First-principles data

Crystal & System & Theory & Remark & Result \\
\hline
bare Ru(0001) surface & surface Ru atom (bonded to 9 Ru, and to O of the adsorbate; 0.1 Å above the adsorbate-free surface's top heavy atom) beside intact adsorbed HCOOH, coverage 0.99 per nm² & r2SCAN on r2SCAN+rVV10 geometries & at best metastable, as a reacted form is lower & initial-state Bader charge of Ru (no core hole) 0.13 e; Bader charge on core-ionised Ru, counting the hole's positive charge -0.15 e \\
BuNH2 adsorbed on dried amorphous SiO2, with strained, exposed Si and 1.4 free OH per nm² & coverage 0.69 per nm², intact & rev-vdW-DF2//r2SCAN+rVV10 & the same calculation in r2SCAN+rVV10 missed its lab check; one small patch, and a learned potential made the glass; the surface is metastable, as it has a lower form & adsorbate binding energy E$_b$ (more negative = stronger binding) -1.99 eV \\
a-InGaZnO$_4$ obtained at a quenching rate of 3 K ps⁻¹ & O atom (bonded to 1 In, 1 Ga and 1 Zn; 3.56 Å from the defect) at interstitial H (charge -1; as a hydroxyl; nearest metals Ga at 2.6 Å, Ga at 2.6 Å, Zn at 3.1 Å, Zn at 3.1 Å and Zn at 3.2 Å) & DFT-r2SCAN & such values missed their lab check; a learned potential made the glass; metals trap two of the electrons, and in HSE06 such forms are almost never as stable as charge +1; includes a lasting rearrangement of the glass & nuclear quadrupole coupling constant C_Q of ¹⁷O -1.68 MHz; quadrupolar asymmetry parameter η$_Q$ 0.69 \\
baddeleyite (zirconium dioxide) & Ge$_{\mathrm{Zr}}$-O$_{\mathrm{i}}$ complex, charge +2, on the O site with 3 Zr at 2.05 to 2.16 Å, atom: O with 1 O at 1.49 Å and 3 Zr at 2.31 to 2.74 Å, part of the defect & DFT-r2SCAN & - & ground-state partial charge on oxygen from Bader analysis -0.69 e \\